- a-InGaO (In:Ga = 3:1), O atom (bonded to 4 In; to 3 In without the defect; 2.60 Å from the defect) at interstitial H (charge -1; as H on metal; nearest metals In at 1.8 Å, In at 2.0 Å, Ga at 2.8 Å, In at 3.0 Å and Ga at 3.7 Å): LAK on r2SCAN geometries (remark: such values missed their lab check; a learned potential made the glass; usually not the lowest form at this charge) ¹⁷O quadrupole coupling C_Q (eQV_zz/h) -2.01 MHz
- reduced-density amorphous InGaZnO4 (ρ = 5.24 g cm⁻³), O atom (bonded to 1 In, 1 Ga and 1 Zn; 2.79 Å from the defect) at an O vacancy holding one H (charge +1; as H on metal; the missing O was bonded to 2 Ga and 2 Zn; nearest metals Ga at 1.8 Å, Ga at 1.9 Å, Zn at 2.6 Å, Zn at 3.3 Å and Zn at 3.6 Å): r2SCAN (remark: such values missed their lab check; a learned potential made the glass) ¹⁷O quadrupole coupling C_Q (eQV_zz/h) -5.38 MHz, EFG asymmetry parameter η 0.83